DFT results

Q: What does r2SCAN meta-GGA give for the (001) surface of PbNi4O8 [P-1]?
A: The surface energy γ is 0.27 J/m2.

Task: estimate the r2SCAN+rVV10 result for an Al2 Na7 Sb5(101) slab [P21/m, No. 11].
Answer: surface energy γ 0.45 J/m2

Task: estimate the r2SCAN meta-GGA result for the (210) surface of Hf2TcGa2 [P4/mbm].
Answer: surface energy γ 2.20 J/m2

Q: What does r2SCAN meta-GGA give for a MnP-type IrSi(011) slab [Pnma, No. 62]?
A: The surface energy γ is 1.67 J/m2.

Task: estimate the r2SCAN+rVV10 result for the (100) surface of Hf3Sn [I4/mmm].
Answer: surface energy γ 1.93 J/m2

Task: estimate the r2SCAN meta-GGA result for the (110) surface of TiV2N [C2221].
Answer: surface energy γ 2.81 J/m2

Task: estimate the r2SCAN meta-GGA result for a Pr1 Rh1 Si2(150) slab [Cmcm, No. 63].
Answer: surface energy γ 1.34 J/m2

Q: What does r2SCAN+rVV10 give for a Cu1 In2 Sc1(132) slab [Cmcm, No. 63]?
A: The surface energy γ is 1.13 J/m2.